monoclinic ZrO2 [P21/c], La on Zr's site next to Nb on Zr's site, in its lowest form at each charge / DFT-HSE06 (remark: the supercell may bias an open shell's anisotropy; its two charges lie on unlike sites or axes; it may have changed its form; not checked against measurements) / transition level above the valence band top at -2% biaxial strain in the (001) plane (0/-1) 4.265 eV